DFT results

* MgTlInSnS4 (I222, no. 23): r2SCAN formation energy per atom -0.74 eV atom⁻¹
* La2AsO2 (I4/mmm): SevenNet-l3i5 (machine-learned potential) formation energy per atom -2.71 eV atom⁻¹
* Mg2NiZn3 (R-3m, no. 166): PET-OMat-S (machine-learned potential) Voigt–Reuss–Hill shear modulus 50.21 GPa, Young's modulus E in the Hill approximation 124.3 GPa, elastic modulus C11 140.6 GPa, elastic modulus C12 51.48 GPa, elastic modulus C13 39.43 GPa, elastic modulus C33 169.0 GPa
* LiYSSe (R3m, no. 160): LDA calculated minimum direct band gap 2.557 eV
* Ca2AuP (R3m, no. 160): PBE0 calculated E_g 1.32 eV
* Hf4RhIn (P4/mmm, no. 123): TPSS volume per atom 20.1 Å^3/atom
* Ga4Al3P4As3 (R3m, no. 160): r2SCAN volume per atom 21.4 Å^3/atom
* KNa4CuO2Se (P4/mmm, no. 123): r2SCAN volume per atom 20.7 Å^3/atom